Calculated properties

* SnCu₂Au (P3m1): HSE06 theoretical band-gap energy 0.0 eV
* ZnNiLa₂ (Amm2), +3% biaxial strain in the (001) plane, other dimensions held: PET-OMat-S (machine-learned potential) (remark: without LO-TO splitting) highest phonon wavenumber at q = 0 (without LO–TO splitting) 153 cm⁻¹
* NaAlSn2O6 (R3): MACE-MPA-0 (machine-learned potential) GH 80.82 GPa, isotropic Young's modulus in the Voigt–Reuss–Hill (VRH) scheme 204.6 GPa, single-crystal elastic constant C11 262.4 GPa, single-crystal elastic constant C12 105.6 GPa, single-crystal elastic constant C13 81.93 GPa, single-crystal elastic constant C33 247.3 GPa
* HfTe₃ (P2₁/m): HSE06+D3(BJ) formation energy per atom -0.8 eV atom⁻¹
* MoSnS₄ (Amm2): optB88-vdW cell volume per atom 22 Å3/atom
* ordered HfS₁.₂₅Te₀.₇₅ (Pm): r2SCAN+D3(BJ) cell volume per atom 26 Å3/atom
* Ag4SnSb (P4/mmm), +1.5% biaxial strain in the (110) plane, other dimensions held: HSE06 theoretical band-gap energy 0.0 eV
* CoAuNa₂O₄ (Cm), -0.75% biaxial strain in the (100) plane: r2SCAN total magnetic moment per atom 0.0 μ_B/atom
* Zn₄Au₂Rh (I4/mmm): LDA (remark: doubtful: it includes the strain energy of another functional's geometry) formation energy per atom -0.3 eV atom⁻¹
* AgPd₂SrBa (C2): PBEsol cell volume per atom 25 Å3/atom
* AlNaCs₂Br₆ (Fm3̄m): HSE06 theoretical smallest direct gap 3.804 eV, GH 9.90 GPa, isotropic Young's modulus in the Voigt–Reuss–Hill (VRH) scheme 24.92 GPa, single-crystal elastic constant C11 30.90 GPa, single-crystal elastic constant C12 10.45 GPa, single-crystal elastic constant C44 9.68 GPa
* Sn₃P₄ (P4̄3m): mTASK average electron effective mass 0.33 m₀
* ordered CdSe₀.₅Te₀.₅ (Pmmn): SevenNet-l3i5 (machine-learned potential) cell volume per atom 26 Å3/atom
* 1T-SiTe₂ (P3̄m1), on the lattice of AsTe2: LDA density of states within about 0.2 eV of the Fermi energy 0.561 states/eV per atom
* YPd2CuGa2 (P-3m1): PBEsol single-crystal elastic constant C33 126.6 GPa, single-crystal elastic constant C44 17.95 GPa, Drude ħω_p (rms average over x, y and z) 5.979 eV, Drude ħω_p (ab-plane component) 6.307 eV, intraband plasma energy for polarisation parallel to the c axis 5.261 eV, direction-averaged resistivity scaling figure of merit (ρ0λ) 10.19 10⁻¹⁶ Ω m²
* InGa₂Al₃As₄BiSb (Cm): PBEsol cell volume per atom 26 Å3/atom
* Au₂Ta₃ (I4/mmm): PBEsol cell volume per atom 17 Å3/atom
* ordered In₀.₅Ga₀.₅Te (I4/mcm), -0.5% uniaxial strain along [100]: PBEsol (remark: without LO-TO splitting) highest phonon wavenumber at q = 0 (without LO–TO splitting) 218 cm⁻¹
* Cu₅Au₃ (Cmmm), at 6 GPa: r2SCAN+SOC density of states within about 0.2 eV of the Fermi energy 0.276 states/eV per atom
* LiYRhSb (F-43m): PET-MAD-S 1.6 (machine-learned potential) cell volume per atom 18 Å3/atom
* B5N4As (Imm2): PBEsol theoretical band-gap energy 0.0 eV
* ordered Mg₀.₇₅Hg₀.₂₅O (Imm2): PET-MAD-S 1.6+D3(BJ) (machine-learned potential) (remark: without LO-TO splitting) highest phonon wavenumber at q = 0 (without LO–TO splitting) 596 cm⁻¹
* Ta₂YLaO₈ (P2): r2SCAN lowest zone-center optical phonon frequency (negative if imaginary) 106.7 cm⁻¹, average high-frequency dielectric constant 4.327, isotropically averaged refractive index n(λ → ∞) 2.080
* SAt (P1̄): BEEF-vdW (remark: doubtful: it relaxed to a cell whose proportions differ from the given one's by over 8%) lowest zone-center optical phonon frequency (negative if imaginary) 41.16 cm⁻¹
* AlSrO₃ (Pm3̄m), +1.5% shear strain between [110] and [001]: CHGNet 0.3.0 (machine-learned potential) lowest zone-center optical phonon frequency (negative if imaginary) 141.8 cm⁻¹
* SnV₄Zr₄Ge₃ (I4mm): PBEsol formation energy per atom -0.6 eV atom⁻¹
* AlGa₂InSb₄ (P4̄2m), -1% biaxial strain in the (001) plane: evGW@r2SCAN theoretical band-gap energy 1.0 eV
* AlCuRu (P4/nmm): r2SCAN cell volume per atom 13 Å3/atom
* InSi2 (R-3m): r2SCAN cell volume per atom 21 Å3/atom
* Ba2CrTeO6 (Fm-3m): r2SCAN formation energy per atom -2.3 eV atom⁻¹
* TlRb₂PO₄ (Imm2): r2SCAN cell volume per atom 19 Å3/atom
* CdCu₂I₄ (I4̄2m): DSH theoretical smallest direct gap 3.778 eV